Formula	Space group	Functional	Result
Au2 Cd1 Sn1	Pm, no. 6	HSE06	density of states within about 0.2 eV of the Fermi level 0.288 states/eV per atom; mean Fermi velocity 10.11 10⁵ m/s
Al1 Cu1 Mo3 Nb3	R3, no. 146	MACE-MPA-0 (machine-learned potential)	shear modulus (Hill average) 85.60 GPa; Young's modulus (Hill average) 222.4 GPa; elastic constant C11 296.3 GPa; elastic constant C12 123.1 GPa; elastic constant C13 140.5 GPa; elastic constant C33 260.5 GPa